DFT results

formula & system & method & remark & ¹⁷O C_Q [MHz] \\
\hline
glassy InGaZnO$_4$ & O atom (bonded to 3 In and 1 Ga; 3.47 Å from the defect) at interstitial H (charge +1; as a hydroxyl; nearest metals In at 2.5 Å, In at 2.7 Å, Ga at 2.7 Å, Ga at 2.9 Å and In at 3.1 Å) & HSE06 on r2SCAN geometries & such values missed their lab check; a learned potential made the glass & -2.51 \\